DFT results

[HSE06] monoclinic RbAsS2 (Cc, No. 9), +2% equibiaxial strain in (010): theoretical band gap = 2.8 eV
[PBE0] rhombohedral Ag2CaSnCl6 (R3, No. 146), in the Ag2PbSnCl6 lattice: theoretical band gap = 5.1 eV
[r2SCAN+D3(BJ)] orthorhombic ordered TiW0.5Mo0.5SSe3 (Pmm2, No. 25), -2% equibiaxial strain in (010): theoretical band gap = 0.0 eV
[PBEsol] BeZnSe2 (Pna21), at 1.5 GPa: theoretical band gap = 2.6 eV
[r2SCAN] rhombohedral Ti2Hf5C7 (R3m, No. 160): theoretical band gap = 0.9 eV
[HSE06] Cu2InGaS4 (I-42m): theoretical band gap = 1.4 eV
[r2SCAN+SOC] rhombohedral cesium hexafluoroaurate (R-3m, No. 166), +0.5% equibiaxial strain in (0001): theoretical band gap = 2.8 eV
[HSEsol] hexagonal YNiGa (P-6m2, No. 187): theoretical band gap = 0.0 eV
[PBEsol] tetragonal LaAuZn2Sn (I4mm, No. 107): theoretical band gap = 0.0 eV
[HSE06] orthorhombic Ca4NBiTe (Cmcm, No. 63): theoretical band gap = 1.3 eV
[HSE06] orthorhombic Li5AgH4At2 (C222, No. 21): theoretical band gap = 2.7 eV
[PBEsol] trigonal Ta5ZrC3 (P3m1, No. 156): theoretical band gap = 0.0 eV
[HSE06] ScMnFe4 (F-43m): theoretical band gap = 0.0 eV
[WC] tetragonal AlBP2 (P-4m2, No. 115), -1% equibiaxial strain in (001): theoretical band gap = 0.5 eV
[r2SCAN] hexagonal Zr2GaN (P63/mmc, No. 194): theoretical band gap = 0.0 eV
[optB86b-vdW] orthorhombic chlorine (Cmce, No. 64), at p = 4 GPa: theoretical band gap = 2.0 eV
[HSE06] rhombohedral ordered Ba0.5Ca0.5Te (R-3m, No. 166): theoretical band gap = 2.2 eV
[HSE06] CaPtN (P42/mmc), +4.5% biaxial strain in the (110) plane: theoretical band gap = 0.0 eV
[HSE06] tetragonal Zr2Ti2PbP (I4mm, No. 107): theoretical band gap = 0.0 eV
[PBEsol] K2SnPbF6 (Pm): theoretical band gap = 3.5 eV
[sX-LDA] rhombohedral ScInCO (R-3m, No. 166): theoretical band gap = 0.2 eV
[DD-r2SCANH] Ruddlesden-Popper barium orthostannate, +3% strain applied along the [100] axis: theoretical band gap = 5.2 eV
[mBJ] tetragonal KCuCl2 (I-42d, No. 122): theoretical band gap = 2.6 eV
[DD-RSH-CAM] tetragonal Y2VBiO8 (I-4m2, No. 119): theoretical band gap = 4.8 eV